Formula	Space group	Method	Result
MnNiIr2	#123	r2SCAN meta-GGA	mean Bader charge (Mn) 0.95 e; mean Bader charge (Ni) 0.18 e; mean Bader charge (Ir) -0.56 e
Sc4SbS2	#63	r2SCAN meta-GGA	mean Bader charge (Sc) 1.37 e; mean Bader charge (Sb) -1.94 e; mean Bader charge (S) -1.78 e
CaNi4Ga8	#139	r2SCAN meta-GGA	mean Bader charge (Ca) 1.32 e; mean Bader charge (Ni) -0.41 e; mean Bader charge (Ga) 0.04 e
MgBi2	#129	r2SCAN+rVV10	mean Bader charge (Mg) 1.49 e; mean Bader charge (Bi) -0.74 e
KLi6RuO6	R-3m	r2SCAN meta-GGA	mean Bader charge (K) 0.80 e; mean Bader charge (Li) 0.88 e; mean Bader charge (Ru) 2.11 e; mean Bader charge (O) -1.36 e
Ag6CrF12	#148	r2SCAN meta-GGA	mean Bader charge (Ag) 1.04 e; mean Bader charge (Cr) 2.13 e; mean Bader charge (F) -0.70 e
CaPdO(AsO4)	#2	r2SCAN meta-GGA	mean Bader charge (Ca) 1.66 e; mean Bader charge (Pd) 1.29 e; mean Bader charge (As) 2.79 e; mean Bader charge (O) -1.15 e
Ca3PdPt	#14	r2SCAN meta-GGA	mean Bader charge (Ca) 1.30 e; mean Bader charge (Pd) -1.92 e; mean Bader charge (Pt) -1.98 e
TiRh4Pt4	#8	r2SCAN meta-GGA	mean Bader charge (Ti) 1.64 e; mean Bader charge (Rh) 0.03 e; mean Bader charge (Pt) -0.44 e
GeTe2	Fdd2	r2SCAN+rVV10	mean Bader charge (Ge) 0.42 e; mean Bader charge (Te) -0.21 e
Cu2GeTe3	#9	r2SCAN+rVV10	mean Bader charge (Cu) 0.19 e; mean Bader charge (Ge) 0.40 e; mean Bader charge (Te) -0.26 e
MgPtO2	#65	r2SCAN meta-GGA	mean Bader charge (Mg) 1.75 e; mean Bader charge (Pt) 0.81 e; mean Bader charge (O) -1.28 e